According to an optimally tuned hybrid (PBE-based), γ-germanium telluride has an optimally tuned short-range exact-exchange fraction of 21.9 % and a WF spread Ω for the orbital used to tune the hybrid of 4.20 Å².
According to r²SCAN, Ta₂Nb₂V₇Ge (space group R-3m, rhombohedral) has a r2SCAN electron-phonon resistivity at 300 K in the lowest-resistivity direction of 127.45 μΩ cm.
At the r2SCAN+rVV10 level, Nd₂BiN₂ (space group I4/mmm, tetragonal) shows a cell volume per atom of 23 A^3/atom.
At the r²SCAN level, TaV2P6 (space group C2/m) shows a net magnetization of 0.0 Bohr magnetons per atom.
According to HSE, Ca₂AuP (space group Fm-3m, cubic) has a calculated energy gap of 0.6 eV.
According to r2SCAN+rVV10, a CsIn₂SbAs(001) slab (space group Pmmn, orthorhombic) has a γ_surf of 0.3 J m⁻².
According to HSE, CaMgAl₄C₄ (space group P2/m, monoclinic) has a calculated minimum direct band gap of 2.17 eV.
According to r2SCAN+rVV10, the (001) surface of AgAuIn2S4 (space group I-42m) has a γ_surf of 0.2 J m⁻².